Relaxed structures from a DFT study of interstitial K at the perfect screw dislocation in Si (Fd-3m)

They can include metastable forms and reference structures, such as a clean host or a free molecule. Learned potentials proposed many of the starting structures, and made any amorphous part.

The defect in the dipole's cell (KSi576, charge +1), relaxed in r2SCAN:
577
Lattice="20.3435 -18.8596 1.9249 19.8426 18.8596 -1.9245 0 0 15.3992" pbc="T T T"
Si 28.874 9.84 -0.873
Si 13.268 6.617 -0.659
Si 13.275 8.978 -0.747
Si 26.637 9.1 -0.703
Si 15.509 9.744 -0.626
Si 15.522 12.094 -0.643
Si 24.415 13.015 -0.571
Si 17.757 5.854 -0.484
Si 24.415 5.929 -0.514
Si 19.972 6.668 -0.463
Si 19.974 9.023 -0.517
Si 22.191 9.837 -0.538
Si 22.198 12.194 -0.5
Si 17.732 12.917 -0.505
Si 17.73 15.274 -0.389
Si 17.779 3.503 -0.336
Si 19.936 16.092 -0.334
Si 19.85 18.444 -0.097
Si 5.618 0.446 0.08
Si 28.711 0.619 0.249
Si 13.503 -2.818 0.362
Si 5.484 2.789 0.362
Si 26.866 -2.693 0.463
Si 34.459 3.437 0.534
Si 7.713 3.517 0.603
Si 11.304 -6.02 0.744
Si 11.319 -3.702 0.654
Si 7.703 5.891 0.693
Si 29.157 -6.659 0.781
Si 9.92 9.019 0.933
Si 9.918 6.656 1.028
Si 29.976 6.716 1.028
Si 30.002 9.065 1.017
Si 9.048 -6.666 1.083
Si 31.394 -5.941 1.081
Si 31.424 -3.589 1.101
Si 32.156 2.736 1.058
Si 12.155 9.758 1.146
Si 27.716 6.053 1.232
Si 12.193 2.676 1.338
Si 27.683 3.743 1.314
Si 14.4 5.838 1.311
Si 16.625 8.987 1.334
Si 25.533 9.865 1.264
Si 25.544 12.225 1.308
Si 14.428 12.791 1.29
Si 33.655 -2.849 1.424
Si 6.773 -2.659 1.383
Si 16.625 6.631 1.406
Si 23.307 6.705 1.418
Si 23.312 9.062 1.374
Si 18.846 9.79 1.398
Si 18.85 12.144 1.42
Si 21.065 12.958 1.438
Si 4.557 -3.484 1.491
Si 31.785 0.359 1.495
Si 25.525 2.795 1.548
Si 14.414 3.48 1.472
Si 21.092 5.891 1.472
Si 10.285 -0.548 1.602
Si 18.901 2.716 1.622
Si 21.106 3.536 1.607
Si 21.051 15.312 1.567
Si 25.473 0.425 1.784
Si 16.767 -0.445 1.944
Si 23.309 -0.389 1.879
Si 35.866 0.328 1.905
Si 2.198 0.416 1.879
Si 12.403 0.353 1.877
Si 18.972 0.368 1.885
Si 6.691 -0.335 2.027
Si 19.146 -16.136 2.215
Si 21.36 -15.311 2.216
Si 21.282 -3.551 2.187
Si 16.83 -2.797 2.178
Si 23.495 -2.727 2.218
Si 21.336 -12.956 2.347
Si 19.087 -6.716 2.337
Si 21.308 -5.905 2.334
Si 14.618 -3.599 2.293
Si 4.354 3.577 2.288
Si 16.86 -12.254 2.419
Si 23.558 -12.148 2.409
Si 23.564 -9.789 2.432
Si 19.089 -9.075 2.39
Si 14.631 -5.954 2.433
Si 33.771 -0.645 2.351
Si 35.632 2.658 2.371
Si 14.621 -13.047 2.549
Si 16.864 -9.887 2.451
Si 25.795 -6.619 2.478
Si 28.043 -3.47 2.495
Si 10.157 -2.769 2.52
Si 25.786 -8.976 2.554
Si 28.034 -5.844 2.641
Si 8.806 2.874 2.649
Si 12.403 -9.09 2.677
Si 12.414 -6.742 2.656
Si 28.596 0.655 2.706
Si 8.718 0.568 2.93
Si 31.105 5.941 2.92
Si 32.515 -6.75 3.037
Si 30.293 -2.775 2.97
Si 31.057 3.603 2.981
Si 11.049 5.85 3.022
Si 28.878 9.85 2.986
Si 7.935 -5.856 3.068
Si 13.282 8.976 3.111
Si 7.951 -3.49 3.165
Si 28.809 2.924 3.171
Si 11.053 3.485 3.172
Si 13.278 6.62 3.198
Si 26.627 6.754 3.21
Si 26.642 9.103 3.179
Si 34.798 -3.754 3.285
Si 30.519 -0.422 3.261
Si 24.417 5.933 3.345
Si 19.969 9.018 3.326
Si 15.515 9.738 3.253
Si 22.187 9.831 3.306
Si 15.531 12.085 3.256
Si 22.194 12.187 3.34
Si 24.41 13.004 3.264
Si 17.749 5.848 3.355
Si 19.966 6.663 3.381
Si 17.742 12.906 3.355
Si 36.965 -2.825 3.481
Si 3.41 -2.717 3.466
Si 15.55 2.69 3.458
Si 17.768 3.495 3.505
Si 24.422 3.577 3.47
Si 17.74 15.26 3.466
Si 19.941 16.091 3.526
Si 22.219 2.76 3.556
Si 26.687 -0.338 3.691
Si 37.004 -0.465 3.765
Si 3.246 -0.378 3.796
Si 20.085 -0.417 3.835
Si 15.595 0.347 3.818
Si 22.269 0.408 3.799
Si 39.172 0.374 3.829
Si 19.9 18.44 3.813
Si 13.372 -0.466 3.927
Si 5.41 0.441 3.885
Si 22.486 -16.097 4.112
Si 17.95 -3.583 4.117
Si 20.16 -2.768 4.083
Si 18.007 -15.367 4.19
Si 24.652 -3.485 4.204
Si 13.491 -2.81 4.211
Si 5.466 2.798 4.211
Si 17.991 -13.01 4.322
Si 24.68 -12.929 4.336
Si 20.214 -12.191 4.286
Si 20.215 -9.833 4.317
Si 22.441 -9.021 4.345
Si 15.754 -6.739 4.346
Si 22.442 -6.663 4.283
Si 17.972 -5.938 4.256
Si 26.878 -2.654 4.302
Si 15.751 -9.098 4.393
Si 24.667 -5.846 4.364
Si 34.403 3.412 4.38
Si 13.508 -12.241 4.53
Si 26.903 -12.143 4.496
Si 26.908 -9.786 4.497
Si 11.259 -3.527 4.468
Si 7.65 3.691 4.489
Si 13.53 -9.887 4.556
Si 29.145 -6.673 4.629
Si 11.265 -5.901 4.581
Si 7.662 6.01 4.558
Si 29.137 -9.033 4.726
Si 33.715 -0.648 4.761
Si 9.926 9.033 4.782
Si 9.047 -6.651 4.944
Si 31.381 -5.964 4.921
Si 31.401 -3.619 4.926
Si 32.124 2.725 4.86
Si 9.915 6.674 4.872
Si 29.984 6.704 4.888
Si 30.001 9.056 4.87
Si 12.16 9.772 4.995
Si 33.648 -2.947 5.139
Si 31.661 0.399 5.136
Si 27.759 5.933 5.096
Si 25.514 9.892 5.114
Si 14.395 12.892 5.142
Si 6.782 -2.691 5.201
Si 12.202 2.644 5.217
Si 27.741 3.569 5.193
Si 14.399 5.823 5.167
Si 16.64 8.953 5.186
Si 23.303 9.065 5.225
Si 18.854 9.778 5.25
Si 25.526 12.24 5.162
Si 4.563 -3.5 5.325
Si 14.421 3.461 5.33
Si 21.082 5.897 5.321
Si 16.63 6.605 5.259
Si 23.296 6.708 5.268
Si 18.867 12.132 5.271
Si 21.081 12.954 5.288
Si 8.694 0.536 5.445
Si 25.533 2.795 5.405
Si 21.071 15.309 5.412
Si 18.89 2.723 5.468
Si 21.098 3.543 5.456
Si 35.714 0.317 5.628
Si 25.624 0.447 5.629
Si 6.576 -0.367 5.72
Si 16.769 -0.447 5.745
Si 23.417 -0.379 5.734
Si 18.956 0.372 5.71
Si 2.241 0.417 5.798
Si 12.292 0.32 5.872
Si 21.286 -3.545 6.039
Si 16.825 -2.796 6.019
Si 19.157 -16.143 6.064
Si 21.367 -15.315 6.065
Si 14.615 -3.603 6.138
Si 23.501 -2.722 6.073
Si 4.353 3.579 6.143
Si 21.347 -12.959 6.197
Si 19.084 -9.074 6.243
Si 19.087 -6.714 6.191
Si 21.309 -5.901 6.186
Si 35.605 2.64 6.19
Si 16.841 -12.256 6.271
Si 23.569 -12.148 6.26
Si 16.859 -9.888 6.304
Si 23.57 -9.79 6.283
Si 25.809 -6.624 6.326
Si 14.632 -5.958 6.275
Si 28.069 -3.436 6.343
Si 14.605 -13.067 6.406
Si 25.801 -8.994 6.4
Si 8.815 2.759 6.354
Si 12.398 -9.088 6.502
Si 12.407 -6.732 6.46
Si 28.045 -5.823 6.489
Si 10.165 -2.883 6.513
Si 30.341 -2.758 6.823
Si 10.261 -0.577 6.782
Si 31.063 3.563 6.841
Si 31.106 5.915 6.779
Si 28.872 9.845 6.83
Si 32.513 -6.735 6.884
Si 7.913 -5.85 6.925
Si 11.033 5.849 6.863
Si 7.918 -3.488 7.044
Si 11.021 3.481 6.992
Si 13.268 6.615 7.042
Si 26.617 6.76 7.011
Si 13.276 8.974 6.956
Si 26.635 9.103 6.999
Si 34.754 -3.609 7.133
Si 30.691 -0.423 7.135
Si 28.826 2.845 7.144
Si 15.513 9.731 7.077
Si 15.531 12.076 7.061
Si 24.414 13.015 7.129
Si 17.756 5.857 7.218
Si 24.414 5.932 7.188
Si 19.972 6.668 7.238
Si 19.974 9.022 7.184
Si 22.191 9.837 7.163
Si 22.198 12.194 7.2
Si 17.741 12.898 7.191
Si 36.96 -2.819 7.318
Si 3.437 -2.721 7.307
Si 15.568 2.694 7.317
Si 24.418 3.577 7.321
Si 17.747 15.25 7.294
Si 22.212 2.76 7.399
Si 17.778 3.505 7.365
Si 19.947 16.087 7.359
Si 36.859 -0.469 7.517
Si 26.648 -0.378 7.629
Si 22.259 0.407 7.614
Si 39.055 0.373 7.635
Si 19.885 18.442 7.575
Si 13.563 -0.459 7.743
Si 3.414 -0.378 7.662
Si 20.06 -0.417 7.667
Si 15.727 0.353 7.658
Si 5.624 0.447 7.772
Si 20.156 -2.766 7.931
Si 28.72 0.617 7.942
Si 22.485 -16.093 7.973
Si 17.989 -15.383 8.026
Si 17.944 -3.577 7.965
Si 24.643 -3.506 8.049
Si 20.206 -12.2 8.129
Si 22.438 -6.672 8.131
Si 17.966 -5.933 8.107
Si 13.503 -2.817 8.062
Si 5.485 2.79 8.057
Si 17.982 -13.022 8.162
Si 24.685 -12.925 8.195
Si 20.212 -9.842 8.164
Si 15.746 -9.095 8.245
Si 22.436 -9.028 8.192
Si 15.747 -6.736 8.198
Si 24.662 -5.861 8.209
Si 26.864 -2.689 8.163
Si 34.446 3.415 8.219
Si 7.714 3.516 8.301
Si 13.502 -12.234 8.382
Si 26.9 -12.121 8.394
Si 13.518 -9.868 8.405
Si 26.909 -9.77 8.373
Si 11.303 -6.018 8.444
Si 11.318 -3.701 8.354
Si 7.704 5.891 8.392
Si 29.158 -6.66 8.479
Si 29.144 -9.025 8.579
Si 9.922 9.021 8.633
Si 32.197 2.718 8.702
Si 9.919 6.657 8.728
Si 29.978 6.72 8.729
Si 30.003 9.068 8.719
Si 9.047 -6.662 8.785
Si 31.398 -5.95 8.775
Si 31.435 -3.603 8.789
Si 12.156 9.762 8.847
Si 27.719 6.053 8.932
Si 31.956 0.361 8.982
Si 12.192 2.676 9.037
Si 27.691 3.742 9.014
Si 14.4 5.838 9.013
Si 16.625 8.988 9.042
Si 25.532 9.867 8.966
Si 25.543 12.227 9.01
Si 14.435 12.784 8.99
Si 33.68 -2.901 9.085
Si 6.771 -2.659 9.082
Si 16.624 6.632 9.11
Si 23.306 6.707 9.12
Si 23.311 9.063 9.076
Si 18.847 9.788 9.102
Si 18.852 12.141 9.124
Si 21.065 12.958 9.14
Si 4.556 -3.484 9.19
Si 14.413 3.48 9.172
Si 21.091 5.893 9.174
Si 10.283 -0.549 9.302
Si 18.9 2.717 9.323
Si 25.533 2.796 9.251
Si 21.105 3.538 9.31
Si 21.052 15.312 9.268
Si 25.492 0.427 9.491
Si 35.907 0.355 9.526
Si 16.766 -0.444 9.644
Si 23.324 -0.385 9.584
Si 2.222 0.417 9.564
Si 12.401 0.352 9.577
Si 18.971 0.369 9.586
Si 6.688 -0.335 9.723
Si 33.86 -0.666 9.813
Si 19.137 -16.143 9.905
Si 21.352 -15.313 9.913
Si 21.285 -3.55 9.888
Si 16.83 -2.796 9.878
Si 23.498 -2.726 9.92
Si 21.335 -12.958 10.045
Si 19.088 -6.716 10.037
Si 21.309 -5.904 10.034
Si 14.618 -3.598 9.992
Si 4.359 3.579 9.983
Si 16.855 -12.253 10.118
Si 23.557 -12.147 10.108
Si 23.565 -9.788 10.132
Si 19.088 -9.075 10.09
Si 14.631 -5.953 10.133
Si 35.637 2.664 10.052
Si 14.624 -13.063 10.248
Si 16.864 -9.887 10.15
Si 25.802 -6.614 10.177
Si 28.062 -3.457 10.187
Si 10.155 -2.769 10.22
Si 25.788 -8.972 10.254
Si 28.043 -5.834 10.338
Si 8.805 2.871 10.348
Si 12.403 -9.087 10.376
Si 12.414 -6.74 10.356
Si 28.647 0.651 10.385
Si 30.318 -2.75 10.645
Si 8.715 0.566 10.631
Si 31.086 3.586 10.642
Si 31.113 5.928 10.611
Si 32.518 -6.745 10.738
Si 11.051 5.849 10.721
Si 28.879 9.85 10.687
Si 7.934 -5.854 10.771
Si 30.635 -0.392 10.792
Si 13.281 8.981 10.813
Si 7.949 -3.488 10.866
Si 28.834 2.92 10.861
Si 11.052 3.483 10.871
Si 13.278 6.623 10.898
Si 26.629 6.752 10.909
Si 26.643 9.102 10.879
Si 34.809 -3.763 10.97
Si 24.419 5.933 11.045
Si 19.968 9.02 11.03
Si 15.512 9.748 10.96
Si 22.186 9.833 11.008
Si 15.526 12.099 10.966
Si 22.193 12.189 11.044
Si 24.409 13.006 10.966
Si 17.749 5.848 11.058
Si 19.965 6.664 11.083
Si 17.741 12.911 11.058
Si 36.986 -2.849 11.155
Si 3.41 -2.717 11.166
Si 15.549 2.69 11.158
Si 17.766 3.495 11.206
Si 24.425 3.577 11.17
Si 17.739 15.266 11.166
Si 19.942 16.092 11.227
Si 37.102 -0.49 11.326
Si 22.221 2.759 11.256
Si 26.732 -0.338 11.388
Si 3.246 -0.378 11.496
Si 20.088 -0.417 11.535
Si 15.593 0.347 11.518
Si 22.273 0.408 11.499
Si 39.238 0.378 11.502
Si 19.903 18.44 11.518
Si 13.37 -0.466 11.627
Si 5.41 0.441 11.586
Si 22.494 -16.096 11.801
Si 17.951 -3.583 11.817
Si 20.162 -2.767 11.783
Si 18.011 -15.364 11.883
Si 24.662 -3.483 11.901
Si 13.491 -2.81 11.911
Si 5.467 2.798 11.909
Si 17.994 -13.008 12.017
Si 24.684 -12.926 12.033
Si 20.216 -12.19 11.985
Si 20.217 -9.832 12.016
Si 22.442 -9.02 12.044
Si 15.755 -6.738 12.045
Si 22.446 -6.661 11.982
Si 17.973 -5.938 11.956
Si 26.892 -2.655 11.998
Si 15.752 -9.096 12.091
Si 24.672 -5.844 12.062
Si 34.412 3.419 12.06
Si 13.511 -12.239 12.219
Si 26.907 -12.14 12.195
Si 26.913 -9.782 12.195
Si 11.259 -3.526 12.168
Si 33.796 -0.624 12.216
Si 7.652 3.69 12.188
Si 13.531 -9.886 12.253
Si 29.155 -6.661 12.327
Si 11.265 -5.9 12.281
Si 7.665 6.01 12.256
Si 29.143 -9.025 12.425
Si 32.129 2.72 12.545
Si 9.928 9.035 12.48
Si 9.047 -6.651 12.645
Si 31.389 -5.933 12.616
Si 31.417 -3.579 12.614
Si 9.918 6.674 12.571
Si 29.99 6.691 12.581
Si 30.004 9.047 12.567
Si 31.687 0.373 12.74
Si 12.16 9.786 12.693
Si 33.67 -2.894 12.804
Si 27.763 5.927 12.792
Si 25.515 9.891 12.813
Si 14.382 12.935 12.844
Si 6.78 -2.689 12.903
Si 12.202 2.643 12.917
Si 27.752 3.562 12.882
Si 14.399 5.823 12.867
Si 16.638 8.957 12.888
Si 23.304 9.064 12.924
Si 25.527 12.24 12.862
Si 4.561 -3.498 13.027
Si 14.421 3.461 13.03
Si 21.083 5.896 13.021
Si 16.629 6.607 12.961
Si 23.296 6.708 12.967
Si 18.851 9.785 12.952
Si 18.862 12.142 12.977
Si 21.078 12.958 12.991
Si 35.888 0.329 13.149
Si 8.691 0.536 13.147
Si 25.542 2.791 13.1
Si 21.066 15.313 13.118
Si 18.89 2.721 13.167
Si 21.097 3.542 13.154
Si 25.641 0.443 13.319
Si 6.572 -0.366 13.424
Si 16.768 -0.448 13.443
Si 23.428 -0.38 13.429
Si 18.955 0.37 13.407
Si 2.244 0.416 13.503
Si 12.292 0.319 13.572
Si 19.182 -16.142 13.743
Si 21.29 -3.544 13.737
Si 16.825 -2.798 13.718
Si 21.386 -15.312 13.758
Si 14.615 -3.604 13.838
Si 23.507 -2.722 13.769
Si 35.682 2.674 13.831
Si 4.357 3.578 13.844
Si 21.354 -12.957 13.894
Si 19.086 -9.073 13.942
Si 19.088 -6.713 13.889
Si 21.311 -5.9 13.884
Si 16.844 -12.254 13.967
Si 23.574 -12.147 13.959
Si 16.86 -9.886 14.002
Si 23.573 -9.788 13.981
Si 25.812 -6.624 14.025
Si 14.632 -5.959 13.975
Si 28.074 -3.437 14.042
Si 14.605 -13.06 14.099
Si 25.804 -8.994 14.099
Si 8.814 2.758 14.056
Si 12.398 -9.089 14.199
Si 12.407 -6.733 14.159
Si 28.048 -5.823 14.188
Si 10.165 -2.882 14.213
Si 30.343 -2.751 14.523
Si 10.261 -0.576 14.483
Si 31.065 3.547 14.544
Si 31.107 5.904 14.479
Si 32.509 -6.715 14.583
Si 7.913 -5.849 14.625
Si 11.034 5.849 14.564
Si 7.918 -3.487 14.743
Si 11.022 3.48 14.692
Si 26.619 6.756 14.706
Si 34.737 -3.547 14.842
Si 30.689 -0.418 14.843
Si 28.822 2.844 14.844
Si 36.958 -2.803 15.017
Si 3.433 -2.719 15.011
K 33.781 0.457 14.977
Si 15.568 2.692 15.016
Si 24.419 3.574 15.014
Si 22.213 2.758 15.095
Si 36.86 -0.454 15.207
Si 26.642 -0.382 15.33
Si 22.257 0.405 15.305
Si 39.055 0.383 15.345
Si 13.563 -0.46 15.443
Si 3.404 -0.378 15.375
Si 20.059 -0.419 15.362
Si 15.727 0.352 15.357
Si 20.156 -2.767 15.628
Si 22.49 -16.093 15.673
Si 18.047 -15.36 15.714
Si 17.944 -3.578 15.664
Si 24.644 -3.506 15.748
Si 20.218 -12.192 15.828
Si 22.439 -6.67 15.83
Si 17.966 -5.935 15.806
Si 17.995 -13.005 15.857
Si 24.687 -12.926 15.895
Si 20.217 -9.836 15.862
Si 15.746 -9.097 15.944
Si 22.441 -9.025 15.89
Si 15.747 -6.738 15.897
Si 24.663 -5.862 15.907
Si 13.498 -12.235 16.076
Si 26.902 -12.122 16.092
Si 13.517 -9.868 16.103
Si 26.909 -9.771 16.072
Si 29.145 -9.025 16.278
